{"formula": "rhombohedral NiBi2TlO6", "sg": "R3", "xc": "r2SCAN+U", "electron mass (in the ab plane) [m_e]": 1.7, "electron mass (along c) [m_e]": 3.1}
{"formula": "monoclinic GaIrNi", "sg": "C2/m", "case": "Ir-193 Moessbauer spectrometry", "xc": "DFT-r2SCAN", "isomer shift against Ir metal (Ir) [mm/s]": -0.33}
{"formula": "trigonal Al2La6SiS14", "sg": "P3", "xc": "DFT-HSE06", "calculated least direct gap [eV]": 3.09, "calculated band gap with spin-orbit coupling [eV]": 2.91}
{"formula": "tetragonal PtFe2Ta", "sg": "I-4m2", "xc": "DFT-r2SCAN", "net moment [μB/atom]": 1.06}
{"formula": "monoclinic GeTa2O6", "sg": "Cc", "xc": "DFT-r2SCAN", "elastic constant (C44) [GPa]": 119, "elastic constant (C55) [GPa]": 57.0, "elastic constant (C66) [GPa]": 64.0, "elastic constant (C15) [GPa]": 13.2, "elastic constant (C25) [GPa]": 9.3, "elastic constant (C35) [GPa]": 18.2}
{"formula": "hexagonal Hf6Si2P", "sg": "P-62m", "xc": "DFT-r2SCAN", "resistivity times mean free path along worst axis [×10⁻¹⁶ Ω m²]": 83.7}
{"formula": "trigonal NpTlNaCl6", "sg": "P-31c", "xc": "DFT-HSE06", "calculated band gap [eV]": 2.96}
{"formula": "monoclinic Pu2MgBr6", "sg": "C2/m", "xc": "r2SCAN+rVV10", "other spins edge below the valence band top [eV]": 3.39, "other spins edge above the conduction band bottom [eV]": 1.04}
{"formula": "tetragonal strontium magnesium tetrafluoride (SrMgF4)", "sg": "I41/a", "xc": "DFT-r2SCAN", "distance to the next valence band [eV]": 0.00}
{"formula": "thortveitite-type Mn2P2O7", "sg": "C2/m", "xc": "r2SCAN+U", "gap slope with pressure [meV/GPa]": -0.9, "calculated gap slope with log volume [eV]": 0.12, "calculated least direct gap slope with log volume [eV]": 0.13, "log moment slope with log volume": 0.04, "hydrostatic bulk modulus [GPa]": 124}
{"formula": "monoclinic Cu9O14Se4Cl6", "sg": "C2/m", "xc": "DFT-r2SCAN", "mean electron mass [m_e]": 2.30}
{"formula": "tetragonal Pd2CeSi2", "sg": "I4/mmm", "xc": "DFT-r2SCAN", "width of hyperbolic range [eV]": 0.00, "mean interband ε2 from 800 to 2500 nm": 38}
{"formula": "tetragonal InZn4Au3Sr2", "sg": "P-4m2", "xc": "DFT-r2SCAN", "energy of formation [eV/atom]": -0.51}
{"formula": "HfPd2Si2", "sg": "I4/mmm", "xc": "DFT-r2SCAN", "states at the Fermi level [per eV per atom]": 0.42}
{"formula": "orthorhombic Pt2CaSi4", "sg": "Pnma", "xc": "DFT-r2SCAN", "colour CIELAB (L*)": 76, "colour CIELAB (a*)": 0.00, "colour CIELAB (b*)": 0.00, "colour CIELAB (C*)": 0.00}
{"formula": "rhombohedral Tc3Sc3Pa", "sg": "R3m", "xc": "DFT-r2SCAN", "electrons per atom (filled shells, Pa 6d)": 3.5, "band centre from the Fermi level (filled shells, Pa 6d) [eV]": -2.61, "electrons per atom (filled shells, Pa 5f)": 1.9, "band centre from the Fermi level (filled shells, Pa 5f) [eV]": -1.47, "electrons per atom (filled shells, Sc 3d)": 1.7, "band centre from the Fermi level (filled shells, Sc 3d) [eV]": -1.68}